Computed values

PET-OMat-S (machine-learned potential) run on AuMg₅ (No. 189) (remark: without LO-TO splitting) finished: highest-frequency Γ mode without LO–TO splitting = 278 1/cm
HSE06 run on ZnCdO₂ (No. 123), uniaxially strained by +3.6% along [001], zero transverse strain (remark: doubtful) finished: calculated bandgap = 0.8 eV
PBEsol run on In₃GaTeS₃ (No. 6), +1.5% biaxial strain in (001), no Poisson relaxation (remark: without LO-TO splitting) finished: highest-frequency Γ mode without LO–TO splitting = 322 1/cm
PBEsol run on Ca₂GaIO₆ (No. 146) finished: G_VRH = 31.46 GPa, Hill-averaged Young's modulus = 79.90 GPa, C11 = 147.8 GPa, C12 = 62.94 GPa, C13 = 29.68 GPa
HSE06 run on ZnTeO4 (P2/c), at 8 GPa finished: V/N = 11 Å³/atom
PET-OMAD-S (machine-learned potential) run on MgPbSn2Te4 (P2/m) finished: incompressibility = 42 GPa
HSE06 run on ZrCo₂P₂ (No. 139) finished: calculated bandgap = 0.0 eV
HSE06 run on Na₂Cu₂ZrO₄ (No. 12) (remark: doubtful) finished: hole effective mass mh* harmonically averaged over directions = 1.875 m0